Bi6Te5SSe3, two-dimensional (2D) nanosheet | PBEsol+D3(BJ) (remark: doubtful: the cell and its end members may not have kept one structure) | mixing energy relative to isostructural Bi2Te2Se and Bi2S2Se sheets: 9.822 meV per atom